Calculated properties

Ru(10-15): SiHOC(CH3)(CHC(CH3)(O))* -> SiOC(CH3)(CHC(CH3)(O))* + H*; harmonic transition-state theory on r2SCAN+rVV10//rev-vdW-DF2 (remark: the same calculation in rev-vdW-DF2 missed its lab check on barriers); base-10 logarithm of the per-site reverse rate constant in s⁻¹ at 300 °C and unit coverages: 5.5
SiH4* + F* -> SiH3* + HF* step on the Si-terminated C54-TiSi2(111) slab; harmonic transition-state theory on optB88-vdW//rev-vdW-DF2 (remark: the same calculation in rev-vdW-DF2 missed its lab check on barriers; the barrier may be far too high, as the path may not begin at the reactant's lowest pose); base-10 logarithm of the per-site reverse rate constant in s⁻¹ at 300 °C and unit coverages: 6.5
reaction MoCp(CO)* → Mo(Cp)* + CO* on Mo(110); harmonic transition-state theory on r2SCAN+rVV10//rev-vdW-DF2 (remark: the same calculation in rev-vdW-DF2 missed its lab check on barriers); base-10 logarithm of the per-site reverse rate constant in s⁻¹ at 300 °C and unit coverages: 7.9
breakdown of W(CH2)(CH3)5 already adsorbed on tungsten (110) into W(CH3)5* and CH2*; harmonic transition-state theory on optB88-vdW//rev-vdW-DF2 (remark: the same calculation in rev-vdW-DF2 missed its lab check on barriers; a lower path, on which other bonds change too, may exist; a reactant or product has no intact minimum); base-10 logarithm of the per-site reverse rate constant in s⁻¹ at 300 °C and unit coverages: -1.0
reaction of adsorbed AlH(CH3)2Cl with adsorbed TiCl3 to give adsorbed Al(CH3)2Cl and adsorbed TiHCl3 on Al-terminated γ-TiAl(110); harmonic transition-state theory on optB88-vdW//rev-vdW-DF2 (remark: the same calculation in rev-vdW-DF2 missed its lab check on barriers; the barrier may be far too high, as the path may not begin at the reactant's lowest pose; the path may not begin at the reactant's pose; no saddle, as the path falls straight to the products); base-10 logarithm of the per-site reverse rate constant in s⁻¹ at 300 °C and unit coverages: 4.6
IrCl2 + H → IrCl + HCl reaction with all species adsorbed on Ir(111); harmonic transition-state theory on RPBE//rev-vdW-DF2; base-10 logarithm of the per-site reverse rate constant in s⁻¹ at 300 °C and unit coverages: 12.2
elementary step MoI4* + SiI3* → MoI3* + SiI4* on Si-terminated tetragonal MoSi2(112); harmonic transition-state theory on optB88-vdW//rev-vdW-DF2 (remark: the same calculation in rev-vdW-DF2 missed its lab check on barriers; an adsorbate has partly split; close to its periodic image, so may depend on the cell's size; only an estimate, as no saddle converged); base-10 logarithm of the per-site reverse rate constant in s⁻¹ at 300 °C and unit coverages: -3.7
surface decomposition of HCN* to CH* + N* on the Si termination of TaSi2(10-12); harmonic transition-state theory on optB88-vdW//rev-vdW-DF2 (remark: the same calculation in rev-vdW-DF2 missed its lab check on barriers; the surface itself rearranges); base-10 logarithm of the per-site reverse rate constant in s⁻¹ at 300 °C and unit coverages: -3.5